DFT results

1. gaseous RuCl3(OH)⁻, quartet, anion of: trichloro(hydroxo)ruthenium: ωB97X-D3(BJ) largest chlorine–ruthenium–oxygen bond angle 177 deg